[r2SCAN+rVV10] apatite-type Ba5Re3O15I: density = 6.51 g/cm³, energy above competing phases = -98 meV/atom, cohesive energy = 5.88 eV/atom
[r2SCAN meta-GGA] tetragonal Ir4Ge5 in #116: density = 12.85 g/cm³, energy above competing phases = -49 meV/atom, cohesive energy = 5.68 eV/atom
[r2SCAN meta-GGA] monoclinic Sm2Pd4Ga3 in #12: density = 9.10 g/cm³, energy above competing phases = 144 meV/atom, states at Fermi level = 0.62 per eV per atom
[r2SCAN meta-GGA] Lu7Pd2Te2 in Imm2: density = 10.05 g/cm³, energy above competing phases = -12 meV/atom, cohesive energy = 4.79 eV/atom, states at Fermi level = 0.77 per eV per atom
[r2SCAN meta-GGA] tetragonal V54N in #115, NM calculation: density = 6.35 g/cm³, cohesive energy = 4.71 eV/atom, states at Fermi level = 1.538 per eV per atom
[r2SCAN meta-GGA] orthorhombic Y2ZnTe in #63: density = 5.78 g/cm³, energy above competing phases = 23 meV/atom, cohesive energy = 3.97 eV/atom, states at Fermi level = 0.63 per eV per atom
[r2SCAN meta-GGA] tetragonal Pt2NiSn in #139: density = 15.54 g/cm³, energy above competing phases = 60 meV/atom, cohesive energy = 5.13 eV/atom, states at Fermi level = 0.45 per eV per atom
[r2SCAN+rVV10] monoclinic Y5NiS4 in #12: density = 4.94 g/cm³, energy above competing phases = 22 meV/atom, cohesive energy = 5.81 eV/atom, states at Fermi level = 0.49 per eV per atom
[r2SCAN+rVV10] orthorhombic PbCrO(BO3) in #62: density = 6.64 g/cm³, energy above competing phases = -20 meV/atom, cohesive energy = 5.76 eV/atom
[r2SCAN meta-GGA] orthorhombic La2Ni2Cd in #65: density = 7.33 g/cm³, energy above competing phases = -12 meV/atom, cohesive energy = 3.99 eV/atom, states at Fermi level = 0.72 per eV per atom
[r2SCAN+rVV10] cubic MgCd3S4 in #215: density = 4.18 g/cm³, energy above competing phases = 17 meV/atom, cohesive energy = 3.25 eV/atom
[r2SCAN+U] Mn2VO5 in Pnma: density = 4.06 g/cm³
[r2SCAN meta-GGA] orthorhombic NdPd3Si2 in #74: density = 8.43 g/cm³, energy above competing phases = 88 meV/atom, states at Fermi level = 0.45 per eV per atom
[r2SCAN meta-GGA] hexagonal V2AlB6 in #191: density = 4.46 g/cm³, energy above competing phases = 30 meV/atom, states at Fermi level = 0.27 per eV per atom
[r2SCAN meta-GGA] LiHf4N5 in I4/m: density = 11.68 g/cm³, energy above competing phases = -8 meV/atom, cohesive energy = 6.95 eV/atom, states at Fermi level = 0.19 per eV per atom
[r2SCAN meta-GGA] tetragonal V4Mo3Al in #123: density = 7.52 g/cm³, energy above competing phases = 42 meV/atom, cohesive energy = 5.06 eV/atom, states at Fermi level = 0.55 per eV per atom